DFT results

* CrMoN2 (Pmm2): PBEsol density of states within about 0.2 eV of the Fermi level 0.608 states/eV per atom, mean Fermi velocity 3.610 10⁵ m/s
* hcp Ag, -3% biaxial strain in the (0001) plane: PBE density of states within about 0.2 eV of the Fermi level 0.287 states/eV per atom, mean Fermi velocity 13.52 10⁵ m/s, mean in-plane stress, positive in tension -5.637 GPa
* Be (P63/mmc): PBE density of states within about 0.2 eV of the Fermi level 0.055 states/eV per atom
* NbTaCN (P3m1), at 2.5 GPa: SCAN density of states within about 0.2 eV of the Fermi level 0.380 states/eV per atom, mean Fermi velocity 4.668 10⁵ m/s
* GaV3Ta3Ge (R3), -1.5% biaxial strain in the (10-10) plane: PBEsol density of states within about 0.2 eV of the Fermi level 1.369 states/eV per atom, energy relative to the unstrained cell 4.396 meV/atom, mean in-plane stress, positive in tension -3.896 GPa
* Nb3Mo (Fm-3m): PBE density of states within about 0.2 eV of the Fermi level 1.096 states/eV per atom, mean Fermi velocity 5.687 10⁵ m/s
* MnIr (P4/mmm), -3% uniaxial strain along [110]: LAK density of states within about 0.2 eV of the Fermi level 0.728 states/eV per atom, mean Fermi velocity 5.300 10⁵ m/s, spin polarisation near the Fermi level 16.36 %
* IrPd5GeSi2 (Amm2), +3% biaxial strain in the (010) plane, other dimensions held: r²SCAN density of states within about 0.2 eV of the Fermi level 0.344 states/eV per atom, energy relative to the unstrained cell 24.34 meV/atom, mean in-plane stress, positive in tension 8.440 GPa
* HfZr2TiN4 (Pmm2), +1.5% uniaxial strain along [100]: PW91 density of states within about 0.2 eV of the Fermi level 0.377 states/eV per atom
* Zn2NiLa (Cmmm): PBE density of states within about 0.2 eV of the Fermi level 0.656 states/eV per atom
* Au8S (Immm): AM05 density of states within about 0.2 eV of the Fermi level 0.335 states/eV per atom
* VTiC2 (R-3m): TPSS density of states within about 0.2 eV of the Fermi level 0.414 states/eV per atom, mean Fermi velocity 4.134 10⁵ m/s